DFT results

compound; case; method; remark; long-range Em from the lowest-energy site in the +2 charge state [eV]
oxygen vacancy in amorphous InGaZnO4 (cooling rate 3 K/ps); number of atoms: 168, sample index: 5; HISS; "a learned potential made the glass; not checked against measurements"; 1.52